According to PBE+D3(BJ), Sb substituting for S (site 3 of 3) in Mo4S3Se5 (space group P3m1) (1 in 9) has a lattice constant a of 3.245 Å, a lattice constant c of 24.86 Å, a mean distance from the doped site to its 3 nearest neighbours of 2.731 Å and a change in volume per atom of 0.742 %.
At the DFT (r2SCAN) level, substitutional P on the S site (P_{S}) (next to 1 Mg and 3 Zn) in magnesium cadmium zinc sulfide (Mg2CdZnS4) (space group R3m, rhombohedral) (1 of 16 replaced) shows a lattice constant a of 4.007 Å, a lattice constant c of 38.99 Å, a mean distance from the doped site to its 4 nearest neighbours of 2.443 Å and a change in volume per atom of 0.447 %.